Relaxed structures from a DFT study of atomic I adsorbed on Si-terminated CoSi2(111) precovered with 1.8 PF3 per nm²

They can include metastable forms and reference structures, such as a clean host or a free molecule. Learned potentials proposed many of the starting structures, and made any amorphous part.

A slab (Co36F6IP2Si72), relaxed in rev-vdW-DF2 with the first 54 atoms held:
117
Lattice="11.3475 0 0 -5.6737 9.8272 0 0 0 27.5" pbc="T T F"
Si 0 2.184 6
Si 3.783 2.184 6
Si 7.565 2.184 6
Si -1.891 5.46 6
Si 1.891 5.46 6
Si 5.674 5.46 6
Si -3.782 8.735 6
Si 0 8.735 6
Si 3.783 8.735 6
Co 1.891 1.092 6.772
Co 5.674 1.092 6.772
Co 9.456 1.092 6.772
Co 0 4.368 6.772
Co 3.783 4.368 6.772
Co 7.565 4.368 6.772
Co -1.891 7.643 6.772
Co 1.891 7.643 6.772
Co 5.674 7.643 6.772
Si 0 0 7.544
Si 3.783 0 7.544
Si 7.565 0 7.544
Si -1.891 3.276 7.544
Si 1.891 3.276 7.544
Si 5.674 3.276 7.544
Si -3.783 6.552 7.544
Si 0 6.552 7.544
Si 3.783 6.552 7.544
Si 1.891 1.092 9.088
Si 5.674 1.092 9.088
Si 9.456 1.092 9.088
Si 0 4.368 9.088
Si 3.783 4.368 9.088
Si 7.565 4.368 9.088
Si -1.891 7.643 9.088
Si 1.891 7.643 9.088
Si 5.674 7.643 9.088
Co 0 0 9.861
Co 3.783 0 9.861
Co 7.565 0 9.861
Co -1.891 3.276 9.861
Co 1.891 3.276 9.861
Co 5.674 3.276 9.861
Co -3.783 6.552 9.861
Co 0 6.552 9.861
Co 3.783 6.552 9.861
Si 0 2.184 10.633
Si 3.783 2.184 10.633
Si 7.565 2.184 10.633
Si -1.891 5.46 10.633
Si 1.891 5.46 10.633
Si 5.674 5.46 10.633
Si -3.782 8.735 10.633
Si 0 8.735 10.633
Si 3.783 8.735 10.633
Si 7.568 0.019 12.185
Si -1.869 3.263 12.177
Si 1.892 3.285 12.173
Si 5.653 3.261 12.178
Si -0.015 6.539 12.185
Si 3.802 6.54 12.183
Si -3.78 6.577 12.178
Si -1.879 9.82 12.173
Si 5.667 9.822 12.173
Co 1.894 5.47 12.936
Co 0.011 8.729 12.935
Co 3.775 8.728 12.936
Co 0.025 2.169 12.96
Co 3.757 2.166 12.962
Co 7.566 2.213 12.955
Co -1.916 5.444 12.955
Co 5.702 5.444 12.951
Co -3.779 8.767 12.961
Si 5.673 1.093 13.695
Si 9.454 1.092 13.692
Si -0.001 4.37 13.693
Si 3.781 4.369 13.688
Si 7.563 4.369 13.749
Si -1.892 7.643 13.694
Si 1.887 7.646 13.722
Si 5.672 7.645 13.687
Si 1.886 1.095 13.751
Si 5.717 5.435 15.249
Si 1.885 5.503 15.223
Si 0.012 8.729 15.223
Si 3.742 8.719 15.222
Si 0.037 2.162 15.256
Si 3.718 2.165 15.258
Si 7.551 2.24 15.256
Si -1.947 5.444 15.256
Si -3.798 8.801 15.257
Co 5.652 1.105 15.999
Co 9.445 1.099 15.993
Co -0.012 4.373 15.994
Co 3.775 4.376 15.986
Co 5.663 7.647 15.984
Co -1.913 7.656 15.998
Co 1.862 7.66 16.094
Co 1.874 1.102 16.405
Co 7.555 4.374 16.402
Si 7.546 0.083 16.617
Si -0.081 6.526 16.617
Si -1.812 3.23 16.656
Si 5.568 3.236 16.652
Si 1.881 3.397 16.654
Si 3.835 6.522 16.656
Si -3.801 6.664 16.652
Si -1.816 9.783 16.666
Si 5.563 9.776 16.653
P 1.867 1.106 18.469
P 7.542 4.381 18.468
I 2.304 7.404 18.714
F 0.683 1.797 19.26
F 3.051 1.787 19.27
F 7.54 3.016 19.268
F -2.626 5.069 19.268
F 6.352 5.066 19.256
F -3.816 9.568 19.27

A slab (Co36F6IP2Si72), relaxed in rev-vdW-DF2 with the first 54 atoms held:
117
Lattice="11.3475 0 0 -5.6737 9.8272 0 0 0 27.5" pbc="T T F"
Si 0 2.184 6
Si 3.783 2.184 6
Si 7.565 2.184 6
Si -1.891 5.46 6
Si 1.891 5.46 6
Si 5.674 5.46 6
Si -3.782 8.735 6
Si 0 8.735 6
Si 3.783 8.735 6
Co 1.891 1.092 6.772
Co 5.674 1.092 6.772
Co 9.456 1.092 6.772
Co 0 4.368 6.772
Co 3.783 4.368 6.772
Co 7.565 4.368 6.772
Co -1.891 7.643 6.772
Co 1.891 7.643 6.772
Co 5.674 7.643 6.772
Si 0 0 7.544
Si 3.783 0 7.544
Si 7.565 0 7.544
Si -1.891 3.276 7.544
Si 1.891 3.276 7.544
Si 5.674 3.276 7.544
Si -3.783 6.552 7.544
Si 0 6.552 7.544
Si 3.783 6.552 7.544
Si 1.891 1.092 9.088
Si 5.674 1.092 9.088
Si 9.456 1.092 9.088
Si 0 4.368 9.088
Si 3.783 4.368 9.088
Si 7.565 4.368 9.088
Si -1.891 7.643 9.088
Si 1.891 7.643 9.088
Si 5.674 7.643 9.088
Co 0 0 9.861
Co 3.783 0 9.861
Co 7.565 0 9.861
Co -1.891 3.276 9.861
Co 1.891 3.276 9.861
Co 5.674 3.276 9.861
Co -3.783 6.552 9.861
Co 0 6.552 9.861
Co 3.783 6.552 9.861
Si 0 2.184 10.633
Si 3.783 2.184 10.633
Si 7.565 2.184 10.633
Si -1.891 5.46 10.633
Si 1.891 5.46 10.633
Si 5.674 5.46 10.633
Si -3.782 8.735 10.633
Si 0 8.735 10.633
Si 3.783 8.735 10.633
Si 0.001 0.024 12.186
Si 3.785 -0.001 12.166
Si 1.909 3.255 12.185
Si 5.684 3.266 12.175
Si 9.44 3.255 12.185
Si -3.761 6.532 12.182
Si 3.767 6.542 12.187
Si 0.005 6.568 12.179
Si 1.899 9.825 12.171
Co 5.678 5.45 12.914
Co -3.778 8.73 12.902
Co 3.785 8.744 12.932
Co -0.004 2.208 12.985
Co 3.813 2.163 12.965
Co 7.55 2.158 12.992
Co -1.861 5.438 12.955
Co 1.868 5.438 12.959
Co 0.001 8.764 12.954
Si 1.893 1.084 13.693
Si 9.457 1.091 13.738
Si 3.783 4.364 13.691
Si 7.567 4.364 13.694
Si -1.892 7.642 13.676
Si 1.891 7.644 13.685
Si 5.673 7.642 13.67
Si 5.675 1.089 13.756
Si -0.001 4.367 13.775
Si 5.668 5.487 15.195
Si -3.797 8.705 15.172
Si 3.791 8.73 15.221
Si -0.038 8.786 15.242
Si 7.504 2.147 15.3
Si -0.001 2.207 15.294
Si 3.827 2.151 15.26
Si -1.877 5.466 15.255
Si 1.86 5.457 15.266
Co 1.89 1.088 15.995
Co 3.772 4.372 15.99
Co 7.556 4.368 15.997
Co -1.908 7.639 15.982
Co 5.665 7.638 15.985
Co 1.871 7.651 15.978
Co 9.455 1.105 16.067
Co 5.657 1.094 16.443
Co 0.005 4.38 16.416
Si 1.98 3.224 16.641
Si 9.377 3.303 16.601
Si -5.609 9.775 16.63
Si 5.656 3.404 16.662
Si 3.776 6.56 16.65
Si 7.543 6.56 16.674
Si -0.014 6.675 16.65
Si 1.907 9.743 16.673
Si -2.007 9.75 16.664
P 5.463 1.167 18.499
P 0.077 4.456 18.48
I 9.361 0.64 18.706
F 4.141 1.723 19.172
F 1.243 5.234 19.214
F 0.198 3.119 19.322
F -1.124 5.082 19.296
F -0.1 9.662 19.348
F 6.463 2.028 19.376

A slab (Co36F6IP2Si72), relaxed in rev-vdW-DF2 with the first 54 atoms held:
117
Lattice="11.3475 0 0 -5.6737 9.8272 0 0 0 27.5" pbc="T T F"
Si 0 2.184 6
Si 3.783 2.184 6
Si 7.565 2.184 6
Si -1.891 5.46 6
Si 1.891 5.46 6
Si 5.674 5.46 6
Si -3.782 8.735 6
Si 0 8.735 6
Si 3.783 8.735 6
Co 1.891 1.092 6.772
Co 5.674 1.092 6.772
Co 9.456 1.092 6.772
Co 0 4.368 6.772
Co 3.783 4.368 6.772
Co 7.565 4.368 6.772
Co -1.891 7.643 6.772
Co 1.891 7.643 6.772
Co 5.674 7.643 6.772
Si 0 0 7.544
Si 3.783 0 7.544
Si 7.565 0 7.544
Si -1.891 3.276 7.544
Si 1.891 3.276 7.544
Si 5.674 3.276 7.544
Si -3.783 6.552 7.544
Si 0 6.552 7.544
Si 3.783 6.552 7.544
Si 1.891 1.092 9.088
Si 5.674 1.092 9.088
Si 9.456 1.092 9.088
Si 0 4.368 9.088
Si 3.783 4.368 9.088
Si 7.565 4.368 9.088
Si -1.891 7.643 9.088
Si 1.891 7.643 9.088
Si 5.674 7.643 9.088
Co 0 0 9.861
Co 3.783 0 9.861
Co 7.565 0 9.861
Co -1.891 3.276 9.861
Co 1.891 3.276 9.861
Co 5.674 3.276 9.861
Co -3.783 6.552 9.861
Co 0 6.552 9.861
Co 3.783 6.552 9.861
Si 0 2.184 10.633
Si 3.783 2.184 10.633
Si 7.565 2.184 10.633
Si -1.891 5.46 10.633
Si 1.891 5.46 10.633
Si 5.674 5.46 10.633
Si -3.782 8.735 10.633
Si 0 8.735 10.633
Si 3.783 8.735 10.633
Si 3.788 0.017 12.185
Si -1.886 3.282 12.173
Si 1.875 3.26 12.178
Si 5.7 3.259 12.178
Si 0.023 6.538 12.185
Si 7.553 6.536 12.183
Si 3.787 6.574 12.178
Si -5.658 9.818 12.173
Si 1.887 9.818 12.173
Co -1.885 5.467 12.936
Co -3.767 8.725 12.935
Co -0.003 8.726 12.936
Co -0.021 2.166 12.962
Co 3.787 2.21 12.955
Co 7.595 2.164 12.959
Co 1.922 5.442 12.954
Co 5.652 5.441 12.954
Co 3.786 8.764 12.961
Si 1.894 1.088 13.692
Si 5.674 1.091 13.695
Si 9.457 1.092 13.749
Si 0.002 4.367 13.692
Si 3.781 4.365 13.748
Si 7.567 4.366 13.687
Si -1.889 7.643 13.722
Si 1.893 7.641 13.694
Si 5.677 7.642 13.687
Si -1.907 5.499 15.222
Si -3.762 8.714 15.222
Si -0.031 8.725 15.223
Si -0.058 2.158 15.258
Si 3.774 2.236 15.256
Si 7.609 2.161 15.255
Si 1.928 5.438 15.255
Si 5.61 5.433 15.252
Si 3.777 8.797 15.257
Co 1.878 1.094 15.992
Co 5.672 1.102 15.999
Co -0.012 4.37 15.993
Co 7.55 4.371 15.984
Co 1.891 7.65 15.999
Co 5.661 7.644 15.985
Co -1.883 7.657 16.096
Co 9.447 1.098 16.404
Co 3.768 4.369 16.401
Si 3.777 0.079 16.616
Si 0.056 6.523 16.617
Si 1.786 3.224 16.653
Si 5.755 3.233 16.653
Si -1.905 3.393 16.653
Si 7.488 6.517 16.654
Si 3.778 6.66 16.652
Si -5.589 9.773 16.656
Si 1.79 9.778 16.663
P 9.449 1.101 18.467
P 3.769 4.375 18.467
I -2.327 7.391 18.712
F -0.712 1.787 19.26
F 8.267 1.786 19.267
F 3.771 3.01 19.267
F 2.587 5.061 19.265
F 4.957 5.061 19.258
F 3.778 9.563 19.268

A slab (Co36F6P2Si72), relaxed in rev-vdW-DF2 with the first 54 atoms held:
116
Lattice="11.3475 0 0 -5.6737 9.8272 0 0 0 27.5" pbc="T T F"
Si 0 2.184 6
Si 3.783 2.184 6
Si 7.565 2.184 6
Si -1.891 5.46 6
Si 1.891 5.46 6
Si 5.674 5.46 6
Si -3.782 8.735 6
Si 0 8.735 6
Si 3.783 8.735 6
Co 1.891 1.092 6.772
Co 5.674 1.092 6.772
Co 9.456 1.092 6.772
Co 0 4.368 6.772
Co 3.783 4.368 6.772
Co 7.565 4.368 6.772
Co -1.891 7.643 6.772
Co 1.891 7.643 6.772
Co 5.674 7.643 6.772
Si 0 0 7.544
Si 3.783 0 7.544
Si 7.565 0 7.544
Si -1.891 3.276 7.544
Si 1.891 3.276 7.544
Si 5.674 3.276 7.544
Si -3.783 6.552 7.544
Si 0 6.552 7.544
Si 3.783 6.552 7.544
Si 1.891 1.092 9.088
Si 5.674 1.092 9.088
Si 9.456 1.092 9.088
Si 0 4.368 9.088
Si 3.783 4.368 9.088
Si 7.565 4.368 9.088
Si -1.891 7.643 9.088
Si 1.891 7.643 9.088
Si 5.674 7.643 9.088
Co 0 0 9.861
Co 3.783 0 9.861
Co 7.565 0 9.861
Co -1.891 3.276 9.861
Co 1.891 3.276 9.861
Co 5.674 3.276 9.861
Co -3.783 6.552 9.861
Co 0 6.552 9.861
Co 3.783 6.552 9.861
Si 0 2.184 10.633
Si 3.783 2.184 10.633
Si 7.565 2.184 10.633
Si -1.891 5.46 10.633
Si 1.891 5.46 10.633
Si 5.674 5.46 10.633
Si -3.782 8.735 10.633
Si 0 8.735 10.633
Si 3.783 8.735 10.633
Si 7.575 0.02 12.187
Si -1.864 3.26 12.186
Si 1.899 3.271 12.174
Si 5.663 3.261 12.186
Si -0.012 6.533 12.187
Si 3.811 6.535 12.187
Si -3.775 6.568 12.186
Si -5.665 9.823 12.174
Si -1.881 9.821 12.174
Co 1.899 5.455 12.917
Co 0.009 8.73 12.916
Co 3.791 8.731 12.917
Co 0.031 2.166 12.961
Co 3.763 2.164 12.962
Co 7.572 2.212 12.962
Co -1.913 5.439 12.962
Co 5.707 5.44 12.961
Co -3.775 8.762 12.962
Si 5.676 1.089 13.694
Si 9.461 1.09 13.695
Si 0.004 4.365 13.695
Si 3.784 4.364 13.694
Si -1.887 7.643 13.694
Si 1.895 7.642 13.681
Si 5.678 7.644 13.694
Si 1.892 1.092 13.761
Si 7.566 4.367 13.788
Si 1.884 5.492 15.206
Si 0.016 8.726 15.206
Si 3.751 8.726 15.206
Si 0.042 2.159 15.262
Si 3.723 2.159 15.264
Si 7.556 2.21 15.275
Si -1.918 5.455 15.275
Si 5.685 5.453 15.273
Si -3.791 8.799 15.264
Co 5.662 1.098 15.99
Co 9.447 1.098 15.992
Co -0.01 4.373 15.992
Co 3.774 4.373 15.991
Co 1.882 7.649 16.001
Co 5.665 7.649 15.991
Co -1.902 7.651 15.991
Co 1.879 1.099 16.392
Co 7.554 4.374 16.39
Si -1.813 3.231 16.646
Si 5.571 3.228 16.644
Si -3.792 6.664 16.644
Si 1.88 3.4 16.666
Si -0.004 6.563 16.673
Si 3.763 6.562 16.674
Si -1.803 9.776 16.67
Si 1.879 9.825 16.673
Si 5.561 9.774 16.666
P 1.868 1.105 18.459
P 7.543 4.38 18.459
F 0.681 1.791 19.248
F 6.355 5.066 19.246
F 3.048 1.791 19.259
F 7.539 3.014 19.256
F -2.623 5.066 19.256
F -3.81 9.567 19.259
